formula  system  functional  remark  adatom binding energy E$_{b}$, free-atom reference (positive = bound) [eV]
single Ag adatom on a free monolayer of MoS2, with one top S in 16 missing  unreacted with the surface  r2SCAN+rVV10  this method missed its lab check  2.67
individual iridium atom adsorbed on Si(110) whose outermost atoms are each terminated by one hydrogen atom  allowing chemical reaction with the surface  r2SCAN+rVV10  this method missed its lab check; it reacts with the surface, and a lower structure may well be missing  5.43
single Au adatom on hydroxylated α-Al2O3(0001), with 15.3 bridging OH per nm²  unreacted with the surface  rev-vdW-DF2  the same calculation in r2SCAN+rVV10 missed its lab check  0.82
isolated Ir adatom on H-terminated Ge(100)-(2×1) (one H per dimer atom)  allowing chemical reaction with the surface  r2SCAN+rVV10  this method missed its lab check; it reacts with the surface, and a lower structure may well be missing  5.14
single Mo adatom on TiN(111), with a full layer of O in the places of the next N, and H on one O in three  unreacted with the surface  r2SCAN+rVV10  this method missed its lab check; rests on an intact structure that is metastable against reacting with the surface; an idealized termination  1.26
Ir monomer on Ir(111)  unreacted with the surface  DFT-PBEsol  the same calculation in r2SCAN+rVV10 missed its lab check  6.13
a single Pd adatom on bare GaN(10-10)  unreacted with the surface  rev-vdW-DF2  the same calculation in r2SCAN+rVV10 missed its lab check  2.71
a single Au adatom on Ru(0001), with a quarter layer of O in hcp hollows (2×2)  unreacted with the surface  r2SCAN+rVV10  this method missed its lab check; the slab's magnetism may be an artefact  3.22
single Pd adatom on α-cristobalite SiO2(101) with 4.9 single silanols per nm²  unreacted with the surface  r2SCAN+rVV10  this method missed its lab check  1.46
individual Mn atom on the (110) surface of W  unreacted with the surface  DFT-PBEsol  the same calculation in r2SCAN+rVV10 missed its lab check  3.91
Mo monomer on bare RuAl(110)  unreacted with the surface  RPBE  the same calculation in r2SCAN+rVV10 missed its lab check  4.25
Ag monomer on the bare WC(0001) surface with W termination  unreacted with the surface  DFT-PBEsol  the same calculation in r2SCAN+rVV10 missed its lab check  3.02
isolated Cu adatom on clean β-Si$_{3}$N$_{4}$(0001)  unreacted with the surface  DFT-PBEsol  the same calculation in r2SCAN+rVV10 missed its lab check; the surface is metastable, as it has a lower form  3.60
single Au adatom on bare wurtzite ZnO(10-10)  unreacted with the surface  r2SCAN+rVV10  this method missed its lab check  1.76
cobalt adatom on graphene  unreacted with the surface  rev-vdW-DF2  the same calculation in r2SCAN+rVV10 missed its lab check  1.15
individual Au atom on the (110) surface of Mo  unreacted with the surface  RPBE  the same calculation in r2SCAN+rVV10 missed its lab check  3.15
a single W adatom on Ag(111)  unreacted with the surface  r2SCAN+rVV10  this method missed its lab check  2.35
a single Ag adatom on bare MgO(100)  unreacted with the surface  DFT-PBEsol  the same calculation in r2SCAN+rVV10 missed its lab check  0.63
a single Ir adatom on bare IrO2(110)  unreacted with the surface  RPBE  the same calculation in r2SCAN+rVV10 missed its lab check; may include a change of the surface itself; the thin slab distorts  3.45
Pt monomer on bare GaAs(110)  allowing chemical reaction with the surface  HSE06+D3(BJ)//r2SCAN+rVV10  the same calculation in r2SCAN+rVV10 missed its lab check; it reacts with the surface, and a lower structure may well be missing  4.84
single Au adatom on monolayer h-BN  unreacted with the surface  HSE06+D3(BJ)//r2SCAN+rVV10  the same calculation in r2SCAN+rVV10 missed its lab check  0.32
single Mo atom adsorbed on monolayer MoSe$_{2}$  unreacted with the surface  HSE06+D3(BJ)//r2SCAN+rVV10  the same calculation in r2SCAN+rVV10 missed its lab check  1.25
Ir monomer on bare AlN(10$\bar{1}$0)  unreacted with the surface  DFT-PBEsol  the same calculation in r2SCAN+rVV10 missed its lab check  4.52
single Mn atom adsorbed on monolayer WSe$_{2}$  unreacted with the surface  rev-vdW-DF2  the same calculation in r2SCAN+rVV10 missed its lab check  0.45
single Pt adatom on clean tetragonal W$_{2}$N(001) (β-Mo$_{2}$N structure)  unreacted with the surface  RPBE  the same calculation in r2SCAN+rVV10 missed its lab check; the surface is metastable, as it has a lower form  5.54
Ir/1T-SnS$_{2}$ monolayer (single adatom)  allowing chemical reaction with the surface  HSE06+D3(BJ)//r2SCAN+rVV10  the same calculation in r2SCAN+rVV10 missed its lab check; it reacts with the surface, and a lower structure may well be missing  5.41
single Pt adatom on 4H-SiC(0001), with one H on each top Si atom  allowing chemical reaction with the surface  HSE06+D3(BJ)//r2SCAN+rVV10  the same calculation in r2SCAN+rVV10 missed its lab check; it reacts with the surface, and a lower structure may well be missing  4.08
a single Ag adatom on monolayer WS2  unreacted with the surface  rev-vdW-DF2  the same calculation in r2SCAN+rVV10 missed its lab check  0.58
individual Mo atom on the (0001) surface of Ti  unreacted with the surface  RPBE  the same calculation in r2SCAN+rVV10 missed its lab check; the slab's magnetism may be an artefact  4.19
single Cu adatom on bare bixbyite In2O3(111)  unreacted with the surface  HSE06+D3(BJ)//r2SCAN+rVV10  the same calculation in r2SCAN+rVV10 missed its lab check  2.30
Ir/1T-HfS$_{2}$ monolayer (single adatom)  allowing chemical reaction with the surface  rev-vdW-DF2  the same calculation in r2SCAN+rVV10 missed its lab check; it reacts with the surface, and a lower structure may well be missing  5.25
individual Ni atom on the (100) surface of Cu  unreacted with the surface  r2SCAN+rVV10  this method missed its lab check  3.43